First-principles data

- SrMg6Zn4 (P-6m2, No. 187), V(Zn)^0 (8-fold site), 33-atom supercell: DFT (PBEsol) electronic DOS in a window of about ±0.4 eV centered on the Fermi energy 0.410 states/eV per atom
- (100) CaMnFeSi2 surface (I-4m2, No. 119), thickness t = 3.8 Å: DFT (r2SCAN) mean NN distance 2.478 Å, film thickness measured between the outermost atomic centers 2.817 Å, separation of the closest pair of atoms 2.278 Å